Simulation summary

- stannite MgCu₂SnSe₄, neutral Sn vacancy defect (Vac_Sn), calculated in a cell of 32 atoms: SOGGA (remark: doubtful: the moment doesn't fit the electron count, so bands are partly filled on this k-mesh) net spin magnetic moment per cell 0.790 μ_B, largest local magnetic moment (spin contribution) 0.043 μ_B
- wolframite-type magnesium molybdate (#13), Ag dopant on a Mo site (Ag_Mo), x_Ag = 12.5%: PBEsol net spin magnetic moment per cell 1 μ_B, largest local magnetic moment (spin contribution) 0.357 μ_B
- ordered Mg₀.₇₅Hg₀.₂₅S (#31), P dopant on a S site (P_S) (site 1 of 3), site fraction 1/16: r²SCAN net spin magnetic moment per cell 1 μ_B, largest local magnetic moment (spin contribution) 0.434 μ_B
- ScIn3GaN5 (R3m), neutral N vacancy (next to 1 Ga and 3 In), 30-atom cell: PBEsol (remark: doubtful) net spin magnetic moment per cell 0.119 μ_B, largest local magnetic moment (spin contribution) 0.011 μ_B
- SrCr₄Se₈ (#166), vanadium dopant on a Cr site (site 1 of 2), site fraction 1/8: HSE06 net spin magnetic moment per cell 19.89 μ_B, largest local magnetic moment (spin contribution) 3.028 μ_B
- Cs₅CuO₂Te (#123), Zn dopant on a Cu site (Zn_Cu), site fraction 1/4: HSE06 (remark: doubtful) net spin magnetic moment per cell 1 μ_B
- m-zirconia, Ru dopant on a Zr site (Ru_Zr), x_Ru = 12.5%: PBEsol net spin magnetic moment per cell 2 μ_B, largest local magnetic moment (spin contribution) 1.170 μ_B
- CrTi₂ZrN₄ (#123), neutral N vacancy defect (Vac_N) (next to 4 Ti and 2 Zr), calculated in a cell of 32 atoms: r²SCAN (remark: doubtful) net spin magnetic moment per cell 12.09 μ_B